Computed values

formula	symmetry	functional	net spin moment [μ_B/atom]
tetragonal Li2LaInTe4 (lithium lanthanum indium telluride)	I-42m, no. 121	r2SCAN+rVV10	0.00
tetragonal intermetallic La4Th	I4/m, no. 87	r2SCAN+rVV10	0.00